Calculated properties

compound & space group & functional & hyperbolic window width [eV] & ⟨ε$_{2}$^inter⟩ (800–2500 nm) \\
\hline
tetragonal Y$_{5}$GaAl$_{4}$ & P4/mmm, tetragonal & DFT (r2SCAN) & 0.00 & 21 \\
triclinic Cu$_{6}$AuAl$_{2}$ & P$\bar{1}$, triclinic & DFT (r2SCAN) & 0.00 & 26 \\
Cu5AgAl2 & Pbam & DFT (r2SCAN) & 0.00 & 6.7 \\
orthorhombic ScMgGa$_{3}$ & Cmcm, orthorhombic & DFT (r2SCAN) & 0.05 & 48 \\